Within HSEsol, Pt substituting for Ni in ZrFeNi4 in F-43m (1 in 16) is found to have a density of states within about 0.4 eV of the Fermi level of 0.441 states/eV per atom, a spin polarisation near the Fermi level of -22.79 %, a net spin moment of the cell of 18.11 μB and a largest spin moment on one atom of 3.453 μB.
the (11-20) ordered Cd<sub>0.25</sub>Hg<sub>0.75</sub>Te surface in R3m (thickness t = 6.9 Å) was studied in r2SCAN+D3(BJ)-ATM, where its electron affinity equals 4.0 eV.